Simulation summary

Calculations on GdSiO [C2/m] with hybrid DFT (HSE06) yield a magnetic moment per atom of 0.00 μB per atom.
With r²SCAN+rVV10, we obtain for NiPSe₃ [C2/m] (+2.4% (001) biaxial strain) (remark: not the ground state) a magnetic moment per atom of 0.40 μB per atom.
With DFT-PBEsol, we obtain for L12 MnPt3 [Pm-3m] (+1.6% biaxial strain in the (110) plane, other dimensions held) a magnetic moment per atom of 1.06 μB per atom. When unstrained MnPt3 (Cu3Au type, Pm-3m) is measured, the saturation moment per atom is 1.03 μB (77 K).
With DFT-PBEsol, we obtain for TaPd₂Ni [P4/mmm] (-1.2% (001) biaxial strain) a magnetic moment per atom of 0.06 μB per atom.
With DFT (r2SCAN), we obtain for Mn₈FeCoGa₂ [P-1] a magnetic moment per atom of 2.11 μB per atom.
With r²SCAN+SOC, we obtain for hexagonal FeGe [P6/mmm] a magnetic moment per atom of 1.13 μB per atom. When FeGe (B20, P213) is measured, the saturation moment per atom is 0.5 μB (bulk, field-saturated helimagnet).
With PBEsol+SOC, we obtain for Ba₃Ti₂Se₆ [I4/mmm] (remark: doubtful) a magnetic moment per atom of 0.05 μB per atom.
With DFT-PBEsol, we obtain for Mg₃Mn₂FePt₆ [Cmmm] (remark: not the ground state; doubtful: it relaxed to a cell whose proportions differ from the given one's by over 8%) a magnetic moment per atom of 1.00 μB per atom.
With DFT (LDA), we obtain for V₂Pd₅Rh [I4/mmm] a magnetic moment per atom of 0.18 μB per atom.
Calculations on WVTe4 [R3m] with r²SCAN+rVV10 yield a magnetic moment per atom of 0.17 μB per atom.
With HISS, we obtain for Mn₄Pd₃Pt [P4/mmm] (remark: not the ground state) a magnetic moment per atom of 2.39 μB per atom.
With vdW-DF2, we obtain for V₂TiReS₈ [Pmm2] a magnetic moment per atom of 0.09 μB per atom.
With hybrid DFT (HSE06), we obtain for CsCoO₂ [P4/nmm] (remark: not the ground state) a magnetic moment per atom of 1.00 μB per atom.
With LDA (VWN), we obtain for Fe5Ir [C2/m] a magnetic moment per atom of 2.06 μB per atom.
With DFT-PBEsol, we obtain for NaFe2BiO6 [R3] a magnetic moment per atom of 0.64 μB per atom.
With DFT-PBEsol, we obtain for Rb₂MoCl₄Br₂ [I4/mmm] (with the lattice vectors of Cs₂MoCl₄Br₂) a magnetic moment per atom of 0.22 μB per atom.
With hybrid DFT (HSE06), we obtain for Y₆Co₄NiPd [I4/mmm] (ε = +2.4% along [100], all other strain components zero) a magnetic moment per atom of 0.22 μB per atom.
With DFT (r2SCAN), we obtain for Ti4CoPd [P4/mmm] a magnetic moment per atom of 0.10 μB per atom.
With DFT (r2SCAN), we obtain for La2Co5NiCu4 [Cmmm] a magnetic moment per atom of 0.60 μB per atom.
Calculations on CsTbS₂ [P6₃/mmc] with HISS yield a magnetic moment per atom of 1.50 μB per atom.
Calculations on FeIn2Si [P63/mmc] with DFT-PBEsol yield a magnetic moment per atom of 0.23 μB per atom.
Calculations on CoMn₂Ni [P4/mmm] (with the lattice vectors of CoPt₂Ni) with DFT (LDA) yield a magnetic moment per atom of 1.54 μB per atom.
With SCAN, we obtain for PtMn [P4/mmm] a magnetic moment per atom of 0.00 μB per atom.
Calculations on O [P4₂/mnm] with r²SCAN+SOC yield a magnetic moment per atom of 1.00 μB per atom.